Calculated properties

r2SCAN meta-GGA predicts that Li3Ti3V5Co8Ge8 (R3m) has a formation energy of -0.43 eV/atom.